DFT results

r2SCAN+rVV10 gives the reaction O-SiMe2(NMe2)* → O-SiHMe2* + MeN=CH2 (β-hydride elimination; following O-H* + SiMe2(NMe2)2 → O-SiMe2(NMe2)* + HNMe2; the grafted Si is bonded to one O of the surface) on α-cristobalite SiO2(101) surface with a single-silanol density of 4.9 nm⁻² (1.63 nm² cell) (remark: not checked against measurements) a ΔE to the non-interacting products (reaction energy) of 2.42 eV, a ΔEr to the adsorbed product state, prior to desorption of 2.18 eV and a desorption energy of the volatile product of 0.24 eV.
harmonic transition-state theory on optB88-vdW//rev-vdW-DF2 predicts that the surface reaction CH3CH2OH_ads → CH3CHOH_ads + H_ads on single-crystal Cu(111) (remark: the same calculation in rev-vdW-DF2 missed its lab check on barriers) has a log10 of the forward rate constant in s⁻¹ at 200 °C of -0.7, a log10 of the forward rate constant in s⁻¹ at 300 °C of 1.6, a log10 of the forward rate constant in s⁻¹ at 400 °C of 3.2, a log10(k_rev/s⁻¹) at 300 °C, per site at unit coverages of 9.8 and a log10 of the reaction probability per incident gas molecule at 300 °C of -9.9.
PBEsol on r2SCAN+rVV10 geometries gives a free-standing (101) film of 8 cation layers cut from polar orthorhombic (Pca21) HfO2 (polar axis c, with 1 HCl taken up on each face per 36 Å² cell) (remark: not checked against measurements) a parent-crystal ΔE vs. bulk monoclinic (P21/c) of 60.0 meV per cation.
r2SCAN predicts that O interstitial in amorphous InGaZnO4 (mean over sites, Fermi level at the conduction band minimum, against ½O2) (remark: a learned potential made the glass; not checked against measurements, and a related check on crystals missed) has a formation energy in charge state 0 of 0.79 eV and a formation energy in charge state -2 of -0.87 eV.
RPBE predicts that Au4 cluster on Ag(111) (unreacted with the surface) (remark: the same calculation in r2SCAN+rVV10 missed its lab check; a larger cell may hold a lower, longer shape) has an energy of the heaped or upright form less the flat-lying form of 0.16 eV.
ωB97M-V//r2SCAN+rVV10 predicts that the reaction N-BCl2* + NH3 → N-BCl(NH2)* + HCl (co-reactant's ligand exchange; following N-H* + BCl3 → N-BCl2* + HCl; the grafted B is bonded to one NH of the surface) on NH2/NH-terminated β-Si3N4(0001) (6.0 NH2 nm⁻², 6.0 NH nm⁻²) (1.50 nm² cell) (remark: not checked against measurements) has an E_ads of the unreacted molecule (negative = bound) of -0.89 eV, an overall reaction energy, from separated reactants to separated products of -0.10 eV, a reaction energy from separated reactants to adsorbed products, before desorption of -1.15 eV and a desorption energy of the volatile product of 1.06 eV.
LDA predicts that germanium-doped Hf0.5Zr0.5O2, antipolar orthorhombic phase (Pbca), dopant concentration 6.25% of cation sites (clamped to the polar phase's (001) plane at -1% biaxial strain, in its own lowest orientation, one quasi-random Hf15Zr15Ge2O64 cell) (remark: not checked against measurements) has a film energy relative to the polar orthorhombic phase (Pca2_1) film of -4.6 meV per formula unit.
rev-vdW-DF2//r2SCAN+rVV10 predicts that the reaction SiMe2(C2H4CF3)(NMe2) → SiMe2(C2H4CF3)* + NMe2* (SiMe2(C2H4CF3)(NMe2) = (dimethylamino)dimethyl(3,3,3-trifluoropropyl)silane) on Mo (110), bare (1.12 nm² cell) (remark: not checked against measurements) has a reaction energy with the products still adsorbed, referenced to the separated reactants of -2.28 eV.